compound  space group  method  result
Cu7Ag  P4/mmm  r²SCAN  mean on-site force constant Φii of Cu 107 N/m; mean on-site force constant Φii of Ag 152 N/m
BaSr2F6  I4/mmm  r²SCAN  mean on-site force constant Φii of Ba 134 N/m; mean on-site force constant Φii of Sr 121 N/m; mean on-site force constant Φii of F 68 N/m